DFT results

compound, symmetry, system, method, remark, result
Ir5Ru7, P3m1, -, HSE06, -, energy of formation -0.02 eV/atom
Sn2AuPd8, P-1, "Ga replacing Sn, 1 in 6", HSE12, -, density of states within about 0.4 eV of the Fermi level 0.271 states/eV per atom
WTi2, P-3m1, "Nb replacing Ti, 1 in 36", HSE06, "doubtful: the cells may differ in a second way, such as a distortion that only some of them made, so their differences needn't come from the stated change", density of states within about 0.4 eV of the Fermi level 0.951 states/eV per atom
TaTi3V4Si4, I4mm, -, r2SCAN, -, density 6.147 g/cm³; mean distance to the nearest neighbour 2.538 Å; lattice constant a 4.986 Å; lattice constant c 13.92 Å; mean distance from Ta to its 5 nearest neighbours 2.599 Å; mean distance from Ti to its 5 nearest neighbours 2.598 Å
AlZn2BaGe, I4mm, -, OFR2, -, calculated band gap 0.00 eV
MnSrF6, R-3m, "S replacing F, 1 in 24", HISS, "doubtful: the run may have ended in a false, metastable or unconverged electronic or spin state", calculated widest gap near the Fermi level 3.282 eV; calculated gap between filled and empty levels 3.282 eV; net spin moment of the cell 13 μB
GaIn2BP4, Pm, "neutral interstitial Li, 32-atom cell", RS-DDH, "doubtful: the k-mesh, or the interpolation on it, may be too coarse", calculated gap between filled and empty levels 0.124 eV
InAuY(10-10) surface, P-62m, 19.8 Å film, HSE06, -, work function 3.53 eV
Al3ZnSc2, R-3m, -, LDA (VWN), -, density of states within about 0.4 eV of the Fermi level 0.698 states/eV per atom
Ni2MgCa2, P4/mbm, "neutral missing Ni atom, 30-atom cell", PBEsol, -, density of states within about 0.4 eV of the Fermi level 0.639 states/eV per atom
Ni6PtCo2, C2/m, -, r2SCAN, doubtful: it includes the strain energy of another functional's geometry, energy of formation -0.03 eV/atom
Sn2ZnSr(0 1 0) surface, P2_1/m, 6.8 Å film, HISS, -, work function 4.12 eV
PdTe4, Pmna, -, HSE06+D3(BJ), -, density of states within about 0.4 eV of the Fermi level 0.380 states/eV per atom
CrLi2F6, P4_2/mnm, "Pd replacing Li, 1 in 8", r2SCAN, -, net spin moment of the cell 11 μB; largest spin moment on one atom 2.093 μB
Ba4BiTeO, P21/m, "neutral Ba vacancy (14-fold site), 28-atom cell, from the pure elements", HSE06, doubtful: it includes the strain energy of another functional's geometry, defect formation energy -0.38 eV
AlAuS2, Ibam, "Cd replacing Al, 1 in 8", HSE06+D3(BJ), -, calculated widest gap near the Fermi level 1.936 eV; calculated gap between filled and empty levels 0.000 eV